Computed values

hydroxylated wurtzite ZnO(0001), with 5.6 bridging OH per nm², surface Zn atom (bonded to 3 O, and to C and Zn of the adsorbate; 1.2 Å below the adsorbate-free surface's top heavy atom) beside intact adsorbed ZnEt2, coverage 0.92 per nm² by HSE06 ΔSCF on r2SCAN+rVV10 geometries (remark: its lab check passed, but had no case like this; the slab has an unscreened polarization field; the slab's own field lowers the top's lines by roughly 0.2 eV against the substrate's; at best metastable, as a reacted form is lower; a bond of the surface opens) => Zn 2p3/2 binding energy shift relative to the substrate peak 0.74 eV